## AgPS (space group Pnma), -2.4% equibiaxial strain in (001)
PBEsol results
density of states within about 0.4 eV of the Fermi level: 0.061 states/eV per atom
energy relative to the unstrained cell: 6.347 meV/atom
mean in-plane stress, positive in tension: -2.152 GPa

## InZn$_{5}$Rh$_{4}$La$_{2}$ (space group Cmmm)
r2SCAN results
density of states within about 0.4 eV of the Fermi level: 0.526 states/eV per atom
highest zone-centre vibration of the computed cell: 251.2 cm⁻¹

## Y$_{3}$MgO (space group Pm-3m)
r2SCAN results
density of states within about 0.4 eV of the Fermi level: 0.594 states/eV per atom

## NbW$_{2}$VSi$_{8}$ (space group P4/mmm)
LDA results
density of states within about 0.4 eV of the Fermi level: 0.273 states/eV per atom